Task: estimate the strained cells' levels (r2SCAN, without spin-orbit coupling) result for TiGeTe4 (Cmc21).
Answer: valence-band deformation potential 1.6 eV

Task: estimate the strained cells' levels (r2SCAN, without spin-orbit coupling) result for ordered ZnTe0.25S0.75 (Pmn21) (temperature: 600, bands: hse06, carriers: holes, doping: 19).
Answer: valence-band deformation potential 2.2 eV

Q: What does strained cells' levels (r2SCAN, without spin-orbit coupling) give for ordered Mg0.25Cd0.5Zn0.25Te (I-4)?
A: The valence-band deformation potential is 1.2 eV.

Task: estimate the strained cells' levels (r2SCAN, without spin-orbit coupling) result for orthorhombic LiGaSe2.
Answer: valence-band deformation potential 1.9 eV

Q: What does strained cells' levels (r2SCAN, without spin-orbit coupling) give for CdIn2SnP4 (I-42m) (temperature: 300, bands: hse06, carriers: holes, doping: 19)?
A: The valence-band deformation potential is 1.6 eV.

Task: estimate the strained cells' levels (r2SCAN, without spin-orbit coupling) result for hexagonal La2O2S.
Answer: valence-band deformation potential 3.5 eV

Task: estimate the strained cells' levels (r2SCAN, without spin-orbit coupling) result for BaZnO2 (P3121).
Answer: valence-band deformation potential 0.8 eV

Task: estimate the strained cells' levels (r2SCAN, without spin-orbit coupling) result for BaPb3Te4 (R-3m) (temperature: 600, bands: hse06, carriers: holes, doping: 19).
Answer: valence-band deformation potential 2.0 eV